{"formula": "Si + Kr system (two neutral atoms in free space)", "case": "energies in the center-of-mass system, collision at zero impact parameter, lowest state found", "xc": "scalar-relativistic MP2", "remark": "not checked against measurements", "minimum approach distance at an energy of 1000 eV [angstrom]": 0.509, "minimum approach distance at an energy of 3000 eV [angstrom]": 0.3319}
{"formula": "an isolated pair of neutral Ne and Ti atoms", "case": "lowest electronic state found, head-on collision, by centre-of-mass energy", "xc": "scalar-relativistic MP2", "remark": "not checked against measurements", "minimum approach distance at an energy of 1000 eV [angstrom]": 0.3975, "minimum approach distance at an energy of 3000 eV [angstrom]": 0.2441}
{"formula": "Ga + Au system (two neutral atoms in free space)", "case": "energies in the center-of-mass system, collision at zero impact parameter, lowest state found", "xc": "scalar-relativistic LDA", "remark": "not checked against measurements", "minimum approach distance at an energy of 1000 eV [angstrom]": 0.672, "minimum approach distance at an energy of 3000 eV [angstrom]": 0.4964}
{"formula": "Ag + Ir system (two neutral atoms in free space)", "case": "energies in the center-of-mass system, collision at zero impact parameter, lowest state found", "xc": "scalar-relativistic ωB97M-V", "remark": "not checked against measurements", "minimum approach distance at an energy of 300 eV [angstrom]": 0.975, "minimum approach distance at an energy of 1000 eV [angstrom]": 0.740, "minimum approach distance at an energy of 3000 eV [angstrom]": 0.545}
{"formula": "Cr + Zn system (two neutral atoms in free space)", "case": "energies in the center-of-mass system, collision at zero impact parameter, lowest state found", "xc": "scalar-relativistic r²SCAN", "remark": "not checked against measurements", "minimum approach distance at an energy of 1000 eV [angstrom]": 0.525, "minimum approach distance at an energy of 3000 eV [angstrom]": 0.3698}
{"formula": "Mn + Tc system (two neutral atoms in free space)", "case": "energies in the center-of-mass system, collision at zero impact parameter, lowest state found", "xc": "scalar-relativistic MP2", "remark": "not checked against measurements; less sure, as one determinant describes the pair poorly", "minimum approach distance at an energy of 3 eV [angstrom]": 1.744}
{"formula": "Cl + Cr system (two neutral atoms in free space)", "case": "energies in the center-of-mass system, collision at zero impact parameter, lowest state found", "xc": "scalar-relativistic LDA", "remark": "not checked against measurements", "minimum approach distance at an energy of 1 eV [angstrom]": 1.574, "minimum approach distance at an energy of 3 eV [angstrom]": 1.515, "minimum approach distance at an energy of 10 eV [angstrom]": 1.374, "minimum approach distance at an energy of 30 eV [angstrom]": 1.169, "minimum approach distance at an energy of 100 eV [angstrom]": 0.905, "minimum approach distance at an energy of 300 eV [angstrom]": 0.696}
{"formula": "an isolated pair of neutral Rh and Ag atoms", "case": "lowest electronic state found, head-on collision, by centre-of-mass energy", "xc": "scalar-relativistic LDA", "remark": "not checked against measurements", "minimum approach distance at an energy of 1 eV [angstrom]": 1.899, "minimum approach distance at an energy of 3 eV [angstrom]": 1.811, "minimum approach distance at an energy of 10 eV [angstrom]": 1.636, "minimum approach distance at an energy of 30 eV [angstrom]": 1.427, "minimum approach distance at an energy of 100 eV [angstrom]": 1.168, "minimum approach distance at an energy of 300 eV [angstrom]": 0.926}
{"formula": "Sb + Cs system (two neutral atoms in free space)", "case": "energies in the center-of-mass system, collision at zero impact parameter, lowest state found", "xc": "scalar-relativistic Hartree-Fock", "remark": "not checked against measurements", "minimum approach distance at an energy of 1 eV [angstrom]": 2.801, "minimum approach distance at an energy of 3 eV [angstrom]": 2.486, "minimum approach distance at an energy of 10 eV [angstrom]": 2.032, "minimum approach distance at an energy of 30 eV [angstrom]": 1.686, "minimum approach distance at an energy of 100 eV [angstrom]": 1.324, "minimum approach distance at an energy of 300 eV [angstrom]": 1.028}
{"formula": "Ba + Pb system (two neutral atoms in free space)", "case": "energies in the center-of-mass system, collision at zero impact parameter, lowest state found", "xc": "scalar-relativistic r²SCAN", "remark": "not checked against measurements; lacks spin-orbit coupling, which matters here", "minimum approach distance at an energy of 1 eV [angstrom]": 2.385, "minimum approach distance at an energy of 3 eV [angstrom]": 2.219, "minimum approach distance at an energy of 10 eV [angstrom]": 1.959, "minimum approach distance at an energy of 30 eV [angstrom]": 1.672, "minimum approach distance at an energy of 100 eV [angstrom]": 1.339}
{"formula": "an isolated pair of neutral Y and Au atoms", "case": "lowest electronic state found, head-on collision, by centre-of-mass energy", "xc": "scalar-relativistic CCSD(T)", "remark": "not checked against measurements", "minimum approach distance at an energy of 1 eV [angstrom]": 1.967, "minimum approach distance at an energy of 3 eV [angstrom]": 1.880, "minimum approach distance at an energy of 10 eV [angstrom]": 1.701, "minimum approach distance at an energy of 30 eV [angstrom]": 1.472, "minimum approach distance at an energy of 100 eV [angstrom]": 1.201}
{"formula": "F + Cd system (two neutral atoms in free space)", "case": "energies in the center-of-mass system, collision at zero impact parameter, lowest state found", "xc": "scalar-relativistic CCSD(T)", "remark": "not checked against measurements", "minimum approach distance at an energy of 1000 eV [angstrom]": 0.4768, "minimum approach distance at an energy of 3000 eV [angstrom]": 0.3104}
{"formula": "an isolated pair of neutral B and Ir atoms", "case": "lowest electronic state found, head-on collision, by centre-of-mass energy", "xc": "scalar-relativistic ωB97M-V", "remark": "not checked against measurements; lacks spin-orbit coupling, which matters here", "minimum approach distance at an energy of 1 eV [angstrom]": 1.320, "minimum approach distance at an energy of 3 eV [angstrom]": 1.278, "minimum approach distance at an energy of 10 eV [angstrom]": 1.177, "minimum approach distance at an energy of 30 eV [angstrom]": 1.027, "minimum approach distance at an energy of 100 eV [angstrom]": 0.822, "minimum approach distance at an energy of 300 eV [angstrom]": 0.619}
{"formula": "an isolated pair of neutral Ti and Mo atoms", "case": "lowest electronic state found, head-on collision, by centre-of-mass energy", "xc": "scalar-relativistic ωB97M-V", "remark": "not checked against measurements", "minimum approach distance at an energy of 1000 eV [angstrom]": 0.580, "minimum approach distance at an energy of 3000 eV [angstrom]": 0.3991}
{"formula": "P + Pt system (two neutral atoms in free space)", "case": "energies in the center-of-mass system, collision at zero impact parameter, lowest state found", "xc": "scalar-relativistic PBE0", "remark": "not checked against measurements", "minimum approach distance at an energy of 300 eV [angstrom]": 0.820, "minimum approach distance at an energy of 1000 eV [angstrom]": 0.584, "minimum approach distance at an energy of 3000 eV [angstrom]": 0.4103}
{"formula": "an isolated pair of neutral N and In atoms", "case": "lowest electronic state found, head-on collision, by centre-of-mass energy", "xc": "scalar-relativistic Hartree-Fock", "remark": "not checked against measurements", "minimum approach distance at an energy of 1000 eV [angstrom]": 0.4449, "minimum approach distance at an energy of 3000 eV [angstrom]": 0.2855}
{"formula": "O + Ru system (two neutral atoms in free space)", "case": "energies in the center-of-mass system, collision at zero impact parameter, lowest state found", "xc": "scalar-relativistic CCSD(T)", "remark": "not checked against measurements", "minimum approach distance at an energy of 1000 eV [angstrom]": 0.4429}
{"formula": "P + W system (two neutral atoms in free space)", "case": "energies in the center-of-mass system, collision at zero impact parameter, lowest state found", "xc": "scalar-relativistic MP2", "remark": "not checked against measurements; lacks spin-orbit coupling, which matters here; less sure, as one determinant describes the pair poorly", "minimum approach distance at an energy of 100 eV [angstrom]": 1.040}
{"formula": "H + Rb system (two neutral atoms in free space)", "case": "energies in the center-of-mass system, collision at zero impact parameter, lowest state found", "xc": "scalar-relativistic PBE0", "remark": "not checked against measurements", "minimum approach distance at an energy of 1000 eV [angstrom]": 0.1751, "minimum approach distance at an energy of 3000 eV [angstrom]": 0.0918}
{"formula": "Fe + Lu system (two neutral atoms in free space)", "case": "energies in the center-of-mass system, collision at zero impact parameter, lowest state found", "xc": "scalar-relativistic MP2", "remark": "not checked against measurements; far from CCSD(T), as second order isn't enough", "minimum approach distance at an energy of 30 eV [angstrom]": 1.224}
{"formula": "an isolated pair of neutral O and Rb atoms", "case": "lowest electronic state found, head-on collision, by centre-of-mass energy", "xc": "scalar-relativistic Hartree-Fock", "remark": "not checked against measurements", "minimum approach distance at an energy of 1 eV [angstrom]": 1.782, "minimum approach distance at an energy of 3 eV [angstrom]": 1.628, "minimum approach distance at an energy of 10 eV [angstrom]": 1.344, "minimum approach distance at an energy of 30 eV [angstrom]": 1.090, "minimum approach distance at an energy of 100 eV [angstrom]": 0.852, "minimum approach distance at an energy of 300 eV [angstrom]": 0.642}
{"formula": "an isolated pair of neutral Ar and Hf atoms", "case": "lowest electronic state found, head-on collision, by centre-of-mass energy", "xc": "scalar-relativistic Hartree-Fock", "remark": "not checked against measurements; lacks spin-orbit coupling, which matters here", "minimum approach distance at an energy of 1 eV [angstrom]": 2.577, "minimum approach distance at an energy of 3 eV [angstrom]": 2.126, "minimum approach distance at an energy of 10 eV [angstrom]": 1.752, "minimum approach distance at an energy of 30 eV [angstrom]": 1.433, "minimum approach distance at an energy of 100 eV [angstrom]": 1.098}
{"formula": "an isolated pair of neutral C and Kr atoms", "case": "lowest electronic state found, head-on collision, by centre-of-mass energy", "xc": "scalar-relativistic LDA", "remark": "not checked against measurements", "minimum approach distance at an energy of 1 eV [angstrom]": 1.679, "minimum approach distance at an energy of 3 eV [angstrom]": 1.515, "minimum approach distance at an energy of 10 eV [angstrom]": 1.290, "minimum approach distance at an energy of 30 eV [angstrom]": 1.071, "minimum approach distance at an energy of 100 eV [angstrom]": 0.824, "minimum approach distance at an energy of 300 eV [angstrom]": 0.590}
{"formula": "He + Ni system (two neutral atoms in free space)", "case": "energies in the center-of-mass system, collision at zero impact parameter, lowest state found", "xc": "scalar-relativistic Hartree-Fock", "remark": "not checked against measurements", "minimum approach distance at an energy of 1000 eV [angstrom]": 0.2216, "minimum approach distance at an energy of 3000 eV [angstrom]": 0.1218}
{"formula": "Li + Nb system (two neutral atoms in free space)", "case": "energies in the center-of-mass system, collision at zero impact parameter, lowest state found", "xc": "scalar-relativistic Hartree-Fock", "remark": "not checked against measurements", "minimum approach distance at an energy of 1 eV [angstrom]": 1.982, "minimum approach distance at an energy of 3 eV [angstrom]": 1.660, "minimum approach distance at an energy of 10 eV [angstrom]": 1.304, "minimum approach distance at an energy of 30 eV [angstrom]": 1.007, "minimum approach distance at an energy of 100 eV [angstrom]": 0.721, "minimum approach distance at an energy of 300 eV [angstrom]": 0.503}
{"formula": "Se + Rb system (two neutral atoms in free space)", "case": "energies in the center-of-mass system, collision at zero impact parameter, lowest state found", "xc": "scalar-relativistic Hartree-Fock", "remark": "not checked against measurements", "minimum approach distance at an energy of 1 eV [angstrom]": 2.242, "minimum approach distance at an energy of 3 eV [angstrom]": 2.095, "minimum approach distance at an energy of 10 eV [angstrom]": 1.791, "minimum approach distance at an energy of 30 eV [angstrom]": 1.459, "minimum approach distance at an energy of 100 eV [angstrom]": 1.137, "minimum approach distance at an energy of 300 eV [angstrom]": 0.858}
{"formula": "Rh + Pb system (two neutral atoms in free space)", "case": "energies in the center-of-mass system, collision at zero impact parameter, lowest state found", "xc": "scalar-relativistic LDA", "remark": "not checked against measurements", "minimum approach distance at an energy of 1000 eV [angstrom]": 0.753, "minimum approach distance at an energy of 3000 eV [angstrom]": 0.553}
{"formula": "S + Hg system (two neutral atoms in free space)", "case": "energies in the center-of-mass system, collision at zero impact parameter, lowest state found", "xc": "scalar-relativistic ωB97M-V", "remark": "not checked against measurements", "minimum approach distance at an energy of 1 eV [angstrom]": 1.892, "minimum approach distance at an energy of 3 eV [angstrom]": 1.772, "minimum approach distance at an energy of 10 eV [angstrom]": 1.574, "minimum approach distance at an energy of 30 eV [angstrom]": 1.346, "minimum approach distance at an energy of 100 eV [angstrom]": 1.074, "minimum approach distance at an energy of 300 eV [angstrom]": 0.842}
{"formula": "Li + Ga system (two neutral atoms in free space)", "case": "energies in the center-of-mass system, collision at zero impact parameter, lowest state found", "xc": "scalar-relativistic MP2", "remark": "not checked against measurements", "minimum approach distance at an energy of 1 eV [angstrom]": 1.783, "minimum approach distance at an energy of 3 eV [angstrom]": 1.528, "minimum approach distance at an energy of 10 eV [angstrom]": 1.192, "minimum approach distance at an energy of 30 eV [angstrom]": 0.900, "minimum approach distance at an energy of 100 eV [angstrom]": 0.646, "minimum approach distance at an energy of 300 eV [angstrom]": 0.4413}
{"formula": "Se + Sr system (two neutral atoms in free space)", "case": "energies in the center-of-mass system, collision at zero impact parameter, lowest state found", "xc": "scalar-relativistic ωB97M-V", "remark": "not checked against measurements", "minimum approach distance at an energy of 1000 eV [angstrom]": 0.621, "minimum approach distance at an energy of 3000 eV [angstrom]": 0.4377}
{"formula": "V + Sr system (two neutral atoms in free space)", "case": "energies in the center-of-mass system, collision at zero impact parameter, lowest state found", "xc": "scalar-relativistic PBE0", "remark": "not checked against measurements", "minimum approach distance at an energy of 1000 eV [angstrom]": 0.570, "minimum approach distance at an energy of 3000 eV [angstrom]": 0.3923}
{"formula": "isolated neutral Ag–Ag atom pair", "case": "energies in the center-of-mass system, collision at zero impact parameter, lowest state found", "xc": "scalar-relativistic ωB97M-V", "remark": "not checked against measurements", "minimum approach distance at an energy of 1 eV [angstrom]": 2.014, "minimum approach distance at an energy of 3 eV [angstrom]": 1.907, "minimum approach distance at an energy of 10 eV [angstrom]": 1.716, "minimum approach distance at an energy of 30 eV [angstrom]": 1.491, "minimum approach distance at an energy of 100 eV [angstrom]": 1.209, "minimum approach distance at an energy of 300 eV [angstrom]": 0.950}